Simulation summary

Compound  Space group  Case  Functional  Remark  Surface formation energy [J/m^2]
LaZrPd2  P4/mmm  (110) surface, 9.5 Å film  GGA-PBEsol  -  1.12
Ag9Cu  P4/mmm  (101) surface, 8.5 Å film  EAM (force field)  -  1.04
tetragonal SnAs(100) surface  I4mm, No. 107  9.9 Å thick film  PET-OMat-S (machine-learned potential)  -  0.43
trigonal PdCo₂La₆(112̄0) surface  P3̄1m, No. 162  7.0 Å thick film  HSE12s  doubtful: it includes the strain energy of another functional's geometry  0.80
Zr6C3O2  C2/m  (110) surface, 14.1 Å film  HSE06  doubtful: it includes the strain energy of another functional's geometry  2.61
tetragonal Zn₂HgSSe₂(100) surface  I4̄m2, No. 119  6.0 Å thick film  SevenNet-l3i5 (machine-learned potential)  -  0.29
trigonal Cu₂CaBaSi₂(112̄0) surface  P3̄m1, No. 164  4.1 Å thick film  GGA-PBEsol  -  1.03
hexagonal Ni₃Ru₅(112̄0) surface  P6̄m2, No. 187  6.6 Å thick film  GGA-PBEsol  -  3.23